PBE0 predicts that N on O's site next to a vacancy of O in α-quartz SiO2 (P3221) has a pair binding energy for (N_O-Vac_O)′ from N_O′ + Vac_O^{×} (energy released on pairing) of 0.15 eV.
hybrid DFT (HSE06) predicts that barium substituting for hafnium neighboring carbon substituting for oxygen (BaHf–CO) in monoclinic HfO2 (remark: Ba_Hf–C_O(-2) is lower with its parts further apart) has a pair binding energy for (Ba_Hf-C_O)′′ from Ba_Hf′′ + C_O^{×} (energy released on pairing) of 1.51 eV.
hybrid DFT (HSE06) gives hafnium substituting for aluminum neighboring a vacant oxygen site (HfAl–VO) in rhombohedral LaAlO3 (R-3c, no. 167) a pair binding energy for (Hf_Al-Vac_O)^{×} from Hf_Al^{•} + Vac_O^{×} + e⁻ (energy released on pairing) of 0.51 eV and a pair binding energy for (Hf_Al-Vac_O)′ from Hf_Al^{•} + Vac_O^{×} + 2 e⁻ (energy released on pairing) of 0.79 eV.
hybrid DFT (HSE06) predicts that niobium substituting for molybdenum neighboring hydrogen at an interstitial site (Nb_Mo–H_i) in 2H-MoS2 has a pair binding energy for Fermi energy at the valence band edge (energy released on pairing) of 0.51 eV, a pair binding energy for Fermi energy at mid-gap (energy released on pairing) of 0.51 eV and a pair binding energy for Fermi energy at the conduction band edge (energy released on pairing) of -0.10 eV.